oxygen interstitial close to the amorphous La2O3/amorphous SiO2 interface, 5.3 Å from interface 1 in a-La2O3, coordinated by 3 La and 1 O in the +2 charge state and by 4 La in the -2 charge state | TASK (remark: one site in one model; shallow levels aren't counted; includes a wider rearrangement of the stack; the defect moves or rebonds away from this site) | most stable defect charge state with the Fermi energy at the amorphous La2O3 valence-band edge: 2 e | stable defect charge for the Fermi level at the bottom of the conduction band of amorphous La2O3: -2 e